[transition-state theory on r2SCAN+rVV10 (no better than guessing on published processes)] pristine Mo(110) compared with an amorphous Si3N4 surface carrying 4.3 NH2 and 4.3 NH groups per nm², initial uptake of bis(acetylacetonato)dioxomolybdenum after the inhibitor bis(dimethylamino)dimethylsilane (100 Pa; a full layer wherever it stays), p_precursor = 10 Pa (remark: this method missed its lab check on sticking probabilities; first steps on ideal surfaces, not a film's selectivity; one patch of a glass that a learned potential made; the slab has a lower form; this approach missed its lab check on selectivity; uptake on Mo(110) may be too high; uptake on Si3N4 may be too low): log10 of the ratio of the uptake rate on Mo(110) to that on Si3N4 at 150 °C = -4.3, log10 of the ratio of the uptake rate on Mo(110) to that on Si3N4 at 250 °C = -4.0, log10 of the ratio of the uptake rate on Mo(110) to that on Si3N4 at 350 °C = -3.7